Computed values

| compound | symmetry | case | method | theoretical band gap E_g [eV] |
|---|---|---|---|---|
| Sc2In2Al3N7 | Cm | -2.4% uniaxial strain along [010] | hybrid DFT (HSE06) | 3.03 |
| AgAsSeS | R3m, rhombohedral | - | hybrid DFT (HSE06) | 0.64 |
| Sr₃Ca₃SeTeS₄ | C2, monoclinic | - | DSH | 3.47 |
| HfMoCN | R3m | - | AM05 | 0.00 |